DFT results

We ran r2SCAN+rVV10 on a shorted capacitor of polar (Pca21) Hf0.5Zr0.5O2 (001) on Ti-ended TiN(111) and under Al(111) (8 cation planes thick, ordered alloy, rock-salt TiN and fcc Al strained to fit the film, abrupt single-domain model, polarization counted from cubic fluorite, polarized toward the top interface, at the interface that the polarization points toward) (remark: not checked against measurements; the top electrode is strained by up to 6.9%; an electrode reconstructed) and found that its 2D density of Zr(film)···Al(electrode) close contacts is 15.1 per nm², its length of the shortest contact between zirconium in the film and aluminum in the electrode is 2.94 angstrom and its avg. contact length, film Zr to electrode Al is 3.06 angstrom.